Computed values

HfNb2Mo (P4/mmm), +4.5% shear strain between [001] and [100] / HSE06 (remark: without LO-TO splitting) / top optical phonon: 227 cm⁻¹
trigonal As1 Cl1 S1 (P3m1) / rev-vdW-DF2 (remark: without LO-TO splitting) / top optical phonon: 339 cm⁻¹
TiNi5 (Cmmm), -1% uniaxial strain along [001] / HSE06 (remark: without LO-TO splitting) / top optical phonon: 277 cm⁻¹
tetragonal Au1 Co2 Mn1 N1 (P4/mmm), in the unit cell of MnCo₂CuN / PET-OMat-S (machine-learned potential) (remark: without LO-TO splitting) / top optical phonon: 607 cm⁻¹
monoclinic In1 Ni5 (C2/m) / PBEsol (remark: without LO-TO splitting) / top optical phonon: 291 cm⁻¹
rhombohedral Bi1 S3 Sc1 (R3c), -0.8% [11̄00] uniaxial strain / PBEsol (remark: without LO-TO splitting) / top optical phonon: 337 cm⁻¹
chalcopyrite BeSiN₂ (I4̄2d) / HSE06 (remark: without LO-TO splitting) / top optical phonon: 912 cm⁻¹
Sc6CoNi3Zn2 (I4mm), +1.6% biaxial strain in the (001) plane, other dimensions held / PBEsol (remark: without LO-TO splitting) / top optical phonon: 270 cm⁻¹
monoclinic Hf1 Pt2 Se8 Sn1 (P2/m), -2.4% [100] uniaxial strain / MACE-MPA-0+D3(BJ) (machine-learned potential) (remark: without LO-TO splitting) / top optical phonon: 233 cm⁻¹
tetragonal Se4 V1 Y1 (I4₁/a) / r²SCAN (remark: without LO-TO splitting) / top optical phonon: 349 cm⁻¹
orthorhombic Li6 Sn1 Zr1 (Amm2) / PET-OMat-S (machine-learned potential) (remark: without LO-TO splitting) / top optical phonon: 364 cm⁻¹
tetragonal Ca1 Pt1 Sn1 (P4/nmm) / SevenNet-l3i5 (machine-learned potential) (remark: without LO-TO splitting) / top optical phonon: 169 cm⁻¹
tetragonal Br4 Cl2 Rb2 Ti1 (I4/mmm) / PBEsol (remark: without LO-TO splitting) / top optical phonon: 343 cm⁻¹
rhombohedral ZnIn2S4 (R3m), +1% biaxial strain in the (0001) plane / rVV10 (remark: without LO-TO splitting) / top optical phonon: 337 cm⁻¹
rhombohedral Al3 Ga3 In1 Sb7 (R3m) / r²SCAN (remark: without LO-TO splitting) / top optical phonon: 327 cm⁻¹
trigonal Au2 Ca2 P1 Sb1 (P3m1), 1 GPa / PBEsol (remark: without LO-TO splitting) / top optical phonon: 216 cm⁻¹
PdSe2Br2Cl4 (P-1), at 6 GPa / HSE06+D3 (remark: doubtful: the cells may differ in a second way, such as a distortion that only some of them made, so their differences needn't come from the stated change; without LO-TO splitting) / top optical phonon: 434 cm⁻¹
cubic Ir1 Ni1 (Pm3̄m) / LDA (remark: without LO-TO splitting) / top optical phonon: 246 cm⁻¹
orthorhombic Se3 Te2 Zn5 (Imm2) / PBEsol (remark: without LO-TO splitting) / top optical phonon: 224 cm⁻¹
orthorhombic Al1 Bi1 In4 P4 (Imm2) / PET-OMAD-S (machine-learned potential) (remark: without LO-TO splitting) / top optical phonon: 390 cm⁻¹
tetragonal Ir2 Pd1 Zr1 (P4/mmm), in the unit cell of ZrIr₂Ni / PBEsol (remark: without LO-TO splitting) / top optical phonon: 247 cm⁻¹
rhombohedral C1 O1 Sc2 (R3̄m) / r²SCAN (remark: without LO-TO splitting) / top optical phonon: 650 cm⁻¹
rhombohedral Cd1 S7 Zn6 (R3m) / r²SCAN (remark: without LO-TO splitting) / top optical phonon: 348 cm⁻¹
orthorhombic N2 Ru1 Ta1 (Pmm2) / MACE-MPA-0 (machine-learned potential) (remark: doubtful: it relaxed to a cell whose proportions differ from the given one's by over 8%; without LO-TO splitting) / top optical phonon: 444 cm⁻¹
La3FeBi (R3m), +1% biaxial strain in the (0001) plane / MACE-MPA-0 (machine-learned potential) (remark: without LO-TO splitting) / top optical phonon: 103 cm⁻¹
tetragonal Mo2 Nb1 Ta1 W4 (P4̄m2) / PET-MAD-S 1.6 (machine-learned potential) (remark: without LO-TO splitting) / top optical phonon: 221 cm⁻¹
hexagonal F2 H1 Na1 (P6₃/mmc) / PBEsol (remark: without LO-TO splitting) / top optical phonon: 2256 cm⁻¹ [measured: F2 H1 Na1 (R-3m): highest zone-centre phonon 1500 cm⁻¹ (A2u, HF2 asymmetric stretch, broad band, vibrational and neutron spectroscopy)]
cubic B6 Gd1 (Pm3̄m) / r²SCAN (remark: without LO-TO splitting) / top optical phonon: 1341 cm⁻¹ [measured: highest zone-centre phonon 1279 cm⁻¹ (A1g mode, Raman)]
cubic Ni1 Ti2 W1 (Fm3̄m), +1.5% [001] uniaxial strain / EAM (force field) (remark: without LO-TO splitting) / top optical phonon: 250 cm⁻¹
orthorhombic B4 In1 Ti3 (Pmmm) / PBEsol (remark: without LO-TO splitting) / top optical phonon: 895 cm⁻¹
ThTlInF6 (P-6), -1.5% biaxial strain in the (0001) plane / r²SCAN (remark: without LO-TO splitting) / top optical phonon: 448 cm⁻¹
tetragonal N1 Zr2 (I4₁/amd), +1.5% biaxial strain parallel to (001) / r²SCAN (remark: without LO-TO splitting) / top optical phonon: 523 cm⁻¹